{"formula": "TaMoGaC", "sg": "P-3m1", "xc": "r²SCAN", "Vzz at the Ta nucleus [×10²¹ V/m²]": 11.5, "Ta-site field-gradient asymmetry parameter": 0.00, "Ta quadrupolar coupling magnitude [MHz]": 878, "highest zero-field quadrupole resonance frequency of the Ta nuclei [MHz]": 188, "Vzz at the Mo nucleus [×10²¹ V/m²]": 0.30, "Mo-site field-gradient asymmetry parameter": 0.00}
{"formula": "CaCoIn5", "sg": "P4/mmm", "xc": "r²SCAN", "average Bader volume of Ca [Å3]": 13.9, "average Bader volume of Co [Å3]": 16.2, "average Bader volume of In [Å3]": 25.6}
{"formula": "Ca8Zn2Ga", "sg": "Cm", "xc": "r²SCAN", "minimum calcium–zinc bond distance d_min [Å]": 3.07, "minimum calcium–gallium bond distance d_min [Å]": 3.17}
{"formula": "In4Ga2Bi3", "sg": "P-1", "xc": "r2SCAN+rVV10", "Fermi-level DOS including spin-orbit effects [per eV per atom]": 0.36}
{"formula": "Cs3Hg2CdF9", "sg": "P-3m1", "xc": "r²SCAN", "2p-projected electron count per F site in the occupied bands": 5.8, "F 2p-band center vs. VBM (occupied states) [eV]": -2.43}
{"formula": "Mg2Ru12P7", "sg": "P-6", "xc": "r²SCAN", "avg. Im ε_inter for λ from 800 to 2500 nm": 33}
{"formula": "UOICl", "sg": "R3m", "xc": "r2SCAN+rVV10", "mean atoms-in-molecules (AIM) charge on U [e]": 2.40, "mean atoms-in-molecules (AIM) charge on O [e]": -1.23, "mean atoms-in-molecules (AIM) charge on I [e]": -0.50, "mean atoms-in-molecules (AIM) charge on Cl [e]": -0.67}
{"formula": "ordered Hf0.5Zr0.5Ni5", "sg": "Pmmm", "xc": "r²SCAN", "worst-axis resistivity scaling figure of merit ρ0 × λ [×10⁻¹⁶ Ω m²]": 12.4, "charge-current spin polarization Pj [%]": 1}